Computed values

Q: What does r2SCAN give for Ni3Mn2Si3 (Pbam, #55)?
A: The atomic volume is 11.4 A^3/atom.

Task: estimate the r2SCANh result for LaY3H6 (R-3m).
Answer: atomic volume 14.4 A^3/atom

Q: What does r2SCAN+rVV10 give for InAsO4 (indium(III) arsenate) (Cmcm, #63) (non-spin-polarized)?
A: The atomic volume is 12.8 A^3/atom.

Q: What does r2SCAN give for Sn5AuGe (R3m, #160)?
A: The atomic volume is 30.5 A^3/atom.

Task: estimate the r2SCAN result for ScVWO7 (P213).
Answer: atomic volume 18.1 A^3/atom

Q: What does r2SCAN+U give for V6ZrO8 (I-42m, #121)?
A: The atomic volume is 10.9 A^3/atom.

Task: estimate the r2SCAN+rVV10 result for WScP2 (P3, #143).
Answer: atomic volume 16.8 A^3/atom

Q: What does r2SCAN+U give for NbScNi2O6 (P-1, #2)?
A: The atomic volume is 10.9 A^3/atom.